the second intermediate in the aqueous cleavage of the Si-O bond of Si(OH)3-OSi(OH)3 (a cluster model of SiO2) by water (2 further explicit waters, in pure water, associative path; at this point: adduct) was studied in B3LYP-D4/C-PCM, where its silicon–oxygen separation along the bond to the leaving group equals 1.765 angstrom. Within a collision-limit estimate on CCSD(T)//PBE0-D3(BJ), the gas-phase reaction Ga(OMe)3 → Ga(OMe)2 + OMe (remark: not checked against measurements) is found to have a log10 of an upper bound on the high-pressure rate constant in s⁻¹ at 200 °C of -22.6, a log10 of an upper bound on the high-pressure rate constant in s⁻¹ at 300 °C of -15.3 and a log10 of an upper bound on the high-pressure rate constant in s⁻¹ at 400 °C of -10.2. A Zn atom (neighbours O at 1.91, 1.93, 1.97 and 2.09 Å; nearest metal Ga at 3.06 Å; 4.44 Å from the defect) at an O vacancy holding one H (charge 0; as H on metal; the missing O was bonded to 2 Ga and 1 Zn; nearest metals Ga at 1.9 Å, Zn at 2.5 Å, Ga at 2.9 Å, Ga at 3.0 Å and In at 3.6 Å) in amorphous form of InGaZnO4 was studied in LAK on r2SCAN geometries (remark: a learned potential made the glass; this form is never the stable one in HSE06), where its site-projected s spin magnetisation (PAW sphere) equals 0.002 electrons, its p-orbital spin population in the atom's PAW sphere equals 0.002 electrons and its d-projected spin population within the atomic PAW sphere equals 0.001 electrons. the reaction Rh(acac)3* → Rh(CH3C(O)CHC(CH2)O)(acac)2* + H* on Si-terminated MnP-type RhSi(011) (axes b < a < c) (acac: acetylacetonate) was studied in optB88-vdW//rev-vdW-DF2 (remark: the same calculation in rev-vdW-DF2 missed its lab check; the barrier may be too low, as DFT didn't follow the whole path), where its E_a from the adsorbed reactant equals 0.86 eV and its transition-state energy relative to the gas-phase reactant equals -0.99 eV. The etch step *AlBr + *Br → AlBr2(g) (the Al is an adatom, and takes Br from the terrace) on Al(111) with a terrace Br coverage of 3.6 nm⁻² (1.10 nm² cell) was studied in transition-state theory on r2SCAN+rVV10 (remark: not checked against measurements; another form of the site takes a further ligand with no barrier; the products lie above the transition state; the saddle may be that of another motion), where its log10 of the rate constant in reciprocal seconds for surmounting the barrier from the start of the path, at 25 °C equals 10.9, its log10 of the rate constant in reciprocal seconds for surmounting the barrier from the start of the path, at 250 °C equals 11.5 and its log10 of the rate constant in reciprocal seconds for surmounting the barrier from the start of the path, at 600 °C equals 11.8. Within r2SCAN, the Zr-vacancy pair (Zr_{Hf}–V_{O}) in m-HfO2 (on the O site with 4 Hf neighbours at a mean 2.20 Å, net spin 1 μB at charge -1 and 0 μB at charge -2) (remark: the spin is unsure; one charge would lose its carrier to a band; the host also self-traps holes; such energies were too low in their lab check) is found to have an E_em for hole capture at q = -2 (vertical, if radiative) of 4.16 eV. SF6 adsorption on clean P4_2/mnm TiO2(110) (coverage 0.87 per nm², intact) was studied in rev-vdW-DF2//r2SCAN+rVV10 (remark: not checked against measurements; depends on the slab's thickness), where its ΔE_ads (negative means binding) equals -0.32 eV. An O atom (bonded to 3 In and 1 Zn; 3.52 Å from the defect) at an O vacancy (charge +2; the missing O was bonded to 4 In; nearest metals In at 2.3 Å, In at 2.4 Å, In at 2.4 Å, In at 2.8 Å and In at 3.4 Å) in amorphous In-Ga-Zn-O (In:Ga:Zn = 10:1:1) was studied in HSE06 on r2SCAN geometries (remark: such values missed their lab check; a learned potential made the glass), where its nuclear quadrupole coupling constant C_Q of ¹⁷O equals 3.16 MHz.